DFT results

Calculations on the (110) surface of RhPdZnGa (F-43m) (8.5 Å film) with HSE06 (remark: doubtful) yield a density of states within about 0.2 eV of the Fermi energy of 0.309 states/eV per atom.

Calculations on Pr substituting for La (site 1 of 2) in La2W2O9 (P-1) (1 in 4) with PBEsol (remark: doubtful) yield a total magnetic moment per cell of 2 μB and a highest spin magnetic moment among all atomic sites of 1.901 μB.

With vdW-DF3-opt2, we obtain for the (110) PPd2 surface (Fm-3m, #225) (10.0 Å film) (remark: doubtful: it includes the strain energy of another functional's geometry) a surface energy of 1.08 J/m2.

With N12, we obtain for AsBa2SbZn (P21/m, #11) (remark: doubtful: it includes the strain energy of another functional's geometry) a heat of formation of -0.73 eV/atom.